{"compound": "the reaction MoI4(g) + 4/3 SiH3CH3(g) → Mo(s) + 4/3 SiI3CH3(g) + 2 H2(g)", "method": "r²SCAN+rVV10//rev-vdW-DF2", "remark": "this method missed its lab check, putting depositions too far uphill", "reaction energy without zero-point or thermal corrections [eV]": -1.70, "ΔG at 200 °C with each gas at 1 bar [eV]": -2.07, "ΔG at 300 °C with each gas at 1 bar [eV]": -2.14, "ΔG at 400 °C with each gas at 1 bar [eV]": -2.21}
{"compound": "reaction 1/3 Al(C2H5)3(g) + IrCl(CO)3(g) → Ir(s) + 1/3 AlCl3(g) + 1/2 C2H4(g) + 1/2 C2H6(g) + 3 CO(g)", "method": "r²SCAN+rVV10//rev-vdW-DF2", "remark": "this method missed its lab check, putting depositions too far uphill", "reaction energy without zero-point or thermal corrections [eV]": 1.06, "ΔG at 200 °C with each gas at 1 bar [eV]": -1.01, "ΔG at 300 °C with each gas at 1 bar [eV]": -1.41, "ΔG at 400 °C with each gas at 1 bar [eV]": -1.80}
{"compound": "the reaction Ru(acac)3(g) + 3 HCHO(g) → Ru(s) + 27/4 C2H4(g) + 9/2 CO2(g)", "system": "acac: acetylacetonate", "method": "optB88-vdW//rev-vdW-DF2", "remark": "this method missed its lab check, putting depositions too far uphill", "reaction energy without zero-point or thermal corrections [eV]": 0.85, "ΔG at 200 °C with each gas at 1 bar [eV]": -4.72, "ΔG at 300 °C with each gas at 1 bar [eV]": -5.80, "ΔG at 400 °C with each gas at 1 bar [eV]": -6.87}
{"compound": "reaction Co(iPr-amd)2(g) + 2 SiH3CH3(g) → CoSi2(s) + 2 CH3CCH(g) + 4 CH3CN(g) + 2 C2H4(g) + 9 H2(g)", "system": "iPr-amd: N,N'-diisopropylacetamidinate", "method": "r²SCAN+rVV10//rev-vdW-DF2", "remark": "this method missed its lab check, putting depositions too far uphill", "reaction energy without zero-point or thermal corrections [eV]": 12.46, "ΔG at 200 °C with each gas at 1 bar [eV]": 0.94, "ΔG at 300 °C with each gas at 1 bar [eV]": -1.05, "ΔG at 400 °C with each gas at 1 bar [eV]": -3.05}